r2SCAN+rVV10 run on Ba2Sr3CaS6 (space group C2/m) finished: Ca quadrupolar coupling magnitude = 0.527 MHz, highest ν_NQR(Ca) = 0.110 MHz
r²SCAN run on Cs2NaAl3F12 (space group R-3m) finished: Na quadrupolar coupling magnitude = 0.218 MHz, highest ν_NQR(Na) = 0.109 MHz, principal EFG component V_zz at the Al site = -2.78 ×10²¹ V/m², asymmetry parameter η of the Al EFG tensor = 0.04, Al quadrupolar coupling magnitude = 9.85 MHz, highest ν_NQR(Al) = 2.95 MHz
r²SCAN run on Cs2NaAu3(CN)6 (space group P63/mmc) finished: N quadrupolar coupling magnitude = 3.89 MHz, highest ν_NQR(N) = 3.05 MHz
r²SCAN run on HfVInC (space group P63mc) finished: V quadrupolar coupling magnitude = 0.137 MHz, highest ν_NQR(V) = 0.029 MHz, principal EFG component V_zz at the In site = -22.9 ×10²¹ V/m², asymmetry parameter η of the In EFG tensor = 0.00, In quadrupolar coupling magnitude = 427 MHz, highest ν_NQR(In) = 71.2 MHz